Q: What does ωB97M-V/SMD//B3LYP-D4 give for the aqueous cleavage of the Ga-O bond of Ga(OH)2(H2O)-OGa(OH)2(H2O) (a cluster model of Ga2O3) by H3PO4 (3 further explicit waters, etchant at 1 mol/L, a path on which the metal first binds the new group) (remark: this method missed its lab check; the metal has fewer neighbors than in many solids, so may react far more easily than its film; the metal may hold too few waters; ωB97M-V's barriers on metals are below measured ones; forms with a further bridge, which can be much lower, were left out)?
A: The activation free energy at 25 °C (largest rise from the reactants or any earlier minimum) is 35.1 kJ/mol and the log10(k_Eyring/s⁻¹) per bond at 25 °C with 1 mol/L etchant is 6.6.

Q: What does r²SCAN-D4/SMD//B3LYP-D4 give for the aqueous cleavage of the Si-O bond of Si(OH)-O at a corner of the prism Si6O9, on the edge between its two triangles, whose other corners bear H (a cluster model of SiO2) by H3PO4 (3 further explicit waters, etchant at 1 mol/L, an alternative to the lowest path found, associative path) (remark: this method missed its lab check)?
A: The activation free energy at 25 °C (largest rise from the reactants or any earlier minimum) is 81.7 kJ/mol.

Task: estimate the ωB97M-V/C-PCM//B3LYP-D4 result for the aqueous cleavage of the Sn-O bond of Sn(OH)3-OSn(OH)3 (a cluster model of SnO2) by HF2⁻ (1 further explicit water, etchant at 1 mol/L, a path on which the metal first binds the new group) (remark: this method missed its lab check; the metal has fewer neighbors than in many solids, so may react far more easily than its film; the metal may hold too few waters; with so few waters the separated reactants lie too high, so the etchant seems too reactive; ωB97M-V's barriers on metals are below measured ones; forms with a further bridge, which can be much lower, were left out).
Answer: activation free energy at 25 °C (largest rise from the reactants or any earlier minimum) 53.1 kJ/mol and log10(k_Eyring/s⁻¹) per bond at 25 °C with 1 mol/L etchant 3.5

Task: estimate the PBE0-D3(BJ)/SMD//B3LYP-D4 result for HF-mediated Si–O bond scission in the SiO2 model cluster Si(OSiH3)(OH)2-OSiH3 in water (no further explicit waters, etchant at 1 mol/L, associative path) (remark: this method missed its lab check).
Answer: activation free energy at 25 °C (largest rise from the reactants or any earlier minimum) 102.6 kJ/mol and log10(k_Eyring/s⁻¹) per bond at 25 °C with 1 mol/L etchant -5.2

Task: estimate the ωB97M-V/C-PCM//B3LYP-D4 result for Si-H scission by OH⁻ (aq., Si(GeH3)F2-H cluster for SiGe) (3 further explicit waters, etchant at 1 mol/L, associative path) (remark: this method missed its lab check; another path, with a much lower barrier, may be taken instead).
Answer: activation free energy at 25 °C (largest rise from the reactants or any earlier minimum) 71.8 kJ/mol and log10(k_Eyring/s⁻¹) per bond at 25 °C with 1 mol/L etchant 0.2

Q: What does ωB97M-V/C-PCM//B3LYP-D4 give for the aqueous oxidation of the Si-H bond of Si(SiH3)(PH2)(OH)-H (a cluster model of silicon with phosphorus) by peracetic acid (3 further explicit waters, etchant at 1 mol/L, an alternative to the lowest path found, one-step oxidation) (remark: this method missed its lab check; probably too high, as this functional overestimates saddles with a long O-O bond)?
A: The activation free energy at 25 °C (largest rise from the reactants or any earlier minimum) is 137.6 kJ/mol.

Q: What does PBE0-D3(BJ)/SMD//B3LYP-D4 give for the aqueous cleavage of the Si-O bond of SiF2-O in the ring SiF2O(SiH2O) (a cluster model of strained SiO2) by acid hydrolysis with H3O⁺ (3 further explicit waters, etchant at 1 mol/L, associative path) (remark: this method missed its lab check; rough, as its top isn't a saddle; probably too high, as the hydronium must stay beside the bond)?
A: The activation free energy at 25 °C (largest rise from the reactants or any earlier minimum) is 34.6 kJ/mol and the log10(k_Eyring/s⁻¹) per bond at 25 °C with 1 mol/L etchant is 6.7.

Q: What does ωB97M-V/C-PCM//B3LYP-D4 give for the cleavage of the Si–N bond of the silicon nitride cluster model Si(NH2)2F-N(SiH3)2 by H3PO4 in aqueous solution (3 further explicit waters, etchant at 1 mol/L, associative path) (remark: this method missed its lab check; probably overstates the barrier, as another protonated group would leave first; ωB97M-V's Si-N barriers are far below those from measured etch rates)?
A: The activation free energy at 25 °C (largest rise from the reactants or any earlier minimum) is 55.7 kJ/mol and the log10(k_Eyring/s⁻¹) per bond at 25 °C with 1 mol/L etchant is 3.0.

Q: What does DLPNO-CCSD(T)/CBS//B3LYP-D4 plus ωB97M-V/SMD solvation give for the aqueous cleavage of the Ge-Cl bond of Ge(OH)3-Cl by F⁻ (3 further explicit waters, etchant at 1 mol/L, associative path) (remark: this method missed its lab check)?
A: The activation free energy at 25 °C (largest rise from the reactants or any earlier minimum) is 28.7 kJ/mol and the log10(k_Eyring/s⁻¹) per bond at 25 °C with 1 mol/L etchant is 7.8.

Q: What does DLPNO-CCSD(T)/CBS//B3LYP-D4 plus ωB97M-V/SMD solvation give for the aqueous cleavage of the Si-O bond of Si(OH)2(O⁻)-OSiH3 (a cluster model of SiO2 in an alkali) by acid hydrolysis with H3O⁺ (3 further explicit waters, etchant at 1 mol/L, associative path) (remark: this method missed its lab check)?
A: The activation free energy at 25 °C (largest rise from the reactants or any earlier minimum) is 83.0 kJ/mol and the log10(k_Eyring/s⁻¹) per bond at 25 °C with 1 mol/L etchant is -1.8.

Q: What does LC-ωPBE-D3(BJ)/SMD//B3LYP-D4 give for the wet-etch step in which aqueous OH⁻ breaks the In-As bond of the InAs cluster model In(OH)2(H2O)-AsH2 (3 further explicit waters, etchant at 1 mol/L, an alternative to the lowest path found, hydrolysis) (remark: this method missed its lab check; the metal has fewer neighbors than in many solids, so may react far more easily than its film; the metal may hold too few waters; ωB97M-V's barriers on metals are below measured ones)?
A: The activation free energy at 25 °C (largest rise from the reactants or any earlier minimum) is 106.2 kJ/mol.

Q: What does ωB97M-V/C-PCM//B3LYP-D4 give for the aqueous oxidation of the Si-H bond of Si-H on the dimer of a nine-atom cage cut from Si(100) and capped with H (a cluster model of silicon) by H2O2 (3 further explicit waters, etchant at 1 mol/L, an alternative to the lowest path found, one-step oxidation) (remark: this method missed its lab check; probably too high, as this functional overestimates saddles with a long O-O bond)?
A: The activation free energy at 25 °C (largest rise from the reactants or any earlier minimum) is 175.4 kJ/mol.

Q: What does ωB97M-V/SMD//B3LYP-D4 give for the H3PO4-facilitated rupture of the Si–N linkage Si(NH2)2-NH by H2O in a cyclic Si(NH2)2NH(SiH2NH)2 cluster model of silicon nitride under aqueous conditions (3 further explicit waters, etchant at 1 mol/L, associative path) (remark: this method missed its lab check; another path, with a much lower barrier, may be taken instead; ωB97M-V's Si-N barriers are far below those from measured etch rates)?
A: The activation free energy at 25 °C (largest rise from the reactants or any earlier minimum) is 42.6 kJ/mol, the log10(k_Eyring/s⁻¹) per bond at 25 °C with 1 mol/L etchant is 5.3 and the common logarithm of the per-bond second-order rate constant k2 in L mol⁻¹ s⁻¹ (Eyring theory, 25 °C, infinite dilution) is 8.3.

Q: What does r²SCAN-D4/SMD//B3LYP-D4 give for the aqueous cleavage of the Ge-Si bond of Ge(OH)3-SiH3 (a cluster model of SiGe) by water (3 further explicit waters, in pure water, an alternative to the lowest path found, direct path with no adduct) (remark: this method missed its lab check; ωB97M-V's barriers for Ge and SiGe are far above those from measured etch rates)?
A: The activation free energy at 25 °C (largest rise from the reactants or any earlier minimum) is 161.6 kJ/mol.

Q: What does r²SCAN-D4/SMD//B3LYP-D4 give for peracetic acid oxidation of the Ge-H bond of the germanium model cluster GeH(GeH3)(OH)-H in water (3 further explicit waters, etchant at 1 mol/L, one-step oxidation) (remark: this method missed its lab check; B3LYP-D4 and ωB97M-V disagree, so the saddle may be misplaced; ωB97M-V's barriers for Ge and SiGe are far above those from measured etch rates)?
A: The activation free energy at 25 °C (largest rise from the reactants or any earlier minimum) is 59.1 kJ/mol and the log10(k_Eyring/s⁻¹) per bond at 25 °C with 1 mol/L etchant is 2.4.

Q: What does LC-ωPBE-D3(BJ)/SMD//B3LYP-D4 give for the aqueous cleavage of the Si-N bond of Si(NHSiH3)2(NH2)-NHSiH3 (a cluster model of silicon nitride) by F⁻ (3 further explicit waters, etchant at 1 mol/L, associative path) (remark: this method missed its lab check; ωB97M-V's Si-N barriers are far below those from measured etch rates)?
A: The activation free energy at 25 °C (largest rise from the reactants or any earlier minimum) is 89.1 kJ/mol and the log10(k_Eyring/s⁻¹) per bond at 25 °C with 1 mol/L etchant is -2.8.

Task: estimate the LC-ωPBE-D3(BJ)/SMD//B3LYP-D4 result for the aqueous cleavage of the Ge-S bond of Ge(OH)3-SGeH3 (a cluster model of sulfur-passivated germanium) by H2O2 (keeping its O-O bond) (3 further explicit waters, etchant at 1 mol/L, an alternative to the lowest path found, associative path) (remark: this method missed its lab check).
Answer: activation free energy at 25 °C (largest rise from the reactants or any earlier minimum) 110.7 kJ/mol

Q: What does ωB97M-V/C-PCM//B3LYP-D4 give for the aqueous cleavage of the Si-O bond of SiF3-OGe(OH)3 (a cluster model of SiGe's oxide) by water (helped by H3PO4) (3 further explicit waters, etchant at 1 mol/L, an alternative to the lowest path found, associative path) (remark: this method missed its lab check)?
A: The activation free energy at 25 °C (largest rise from the reactants or any earlier minimum) is 58.1 kJ/mol.

Task: estimate the PBE0-D3(BJ)/SMD//B3LYP-D4 result for the aqueous reaction of H2O2 with GeH2(OH)-GeH3 (a model cluster for germanium) that oxidizes the Ge–Ge bond (3 further explicit waters, etchant at 1 mol/L, multistep oxidation) (remark: this method missed its lab check; ωB97M-V's barriers for Ge and SiGe are far above those from measured etch rates).
Answer: activation free energy at 25 °C (largest rise from the reactants or any earlier minimum) 137.7 kJ/mol and log10(k_Eyring/s⁻¹) per bond at 25 °C with 1 mol/L etchant -11.3

Q: What does PBE0-D3(BJ)/SMD//B3LYP-D4 give for the aqueous cleavage of the P-F bond of [PH(O)2-F]⁻ by acid hydrolysis with H3O⁺ (3 further explicit waters, etchant at 1 mol/L, associative path) (remark: this method missed its lab check; probably too high, as the hydronium must stay beside the bond)?
A: The activation free energy at 25 °C (largest rise from the reactants or any earlier minimum) is 85.7 kJ/mol and the log10(k_Eyring/s⁻¹) per bond at 25 °C with 1 mol/L etchant is -2.2.

Q: What does r²SCAN-D4/SMD//B3LYP-D4 give for HF-mediated Zr–O bond scission in the ZrO2 model cluster ZrF3-OZr(OH)3 in water (3 further explicit waters, etchant at 1 mol/L, a path on which the metal first binds the new group) (remark: this method missed its lab check; another path, with a much lower barrier, may be taken instead; the metal has fewer neighbors than in many solids, so may react far more easily than its film; the metal may hold too few waters; ωB97M-V's barriers on metals are below measured ones; forms with a further bridge, which can be much lower, were left out)?
A: The activation free energy at 25 °C (largest rise from the reactants or any earlier minimum) is 51.5 kJ/mol and the log10(k_Eyring/s⁻¹) per bond at 25 °C with 1 mol/L etchant is 3.8.

Q: What does PBE0-D3(BJ)/SMD//B3LYP-D4 give for the silicon nitride wet-etch step in which H2O cleaves the Si-N bond of the model cluster Si(NHSiH3)2(OH)-NHSiH3 in aqueous solution (3 further explicit waters, in pure water, direct path with no adduct) (remark: this method missed its lab check; ωB97M-V's Si-N barriers are far below those from measured etch rates)?
A: The activation free energy at 25 °C (largest rise from the reactants or any earlier minimum) is 100.4 kJ/mol and the log10(k_Eyring/s⁻¹) per bond at 25 °C in pure water is -4.8.

Task: estimate the r²SCAN-D4/SMD//B3LYP-D4 result for aqueous-phase acidic hydrolysis of the silicon–nitrogen bond by H3O⁺ in silicon nitride modeled as the Si(NH2)F2-NH2 cluster (3 further explicit waters, etchant at 1 mol/L, a second alternative to the lowest path found, associative path) (remark: this method missed its lab check; ωB97M-V's Si-N barriers are far below those from measured etch rates).
Answer: activation free energy at 25 °C (largest rise from the reactants or any earlier minimum) 70.8 kJ/mol

Task: estimate the LC-ωPBE-D3(BJ)/SMD//B3LYP-D4 result for the aqueous Si(SiH3)2(OH)-H + H2O reaction (Si-H cleavage, Si cluster model) (3 further explicit waters, in pure water, associative path) (remark: this method missed its lab check).
Answer: activation free energy at 25 °C (largest rise from the reactants or any earlier minimum) 100.5 kJ/mol and log10(k_Eyring/s⁻¹) per bond at 25 °C in pure water -4.8